{"formula": "KLiTa2O6", "sg": "Fm-3m", "xc": "optPBE-vdW", "volume [Å³/atom]": 13}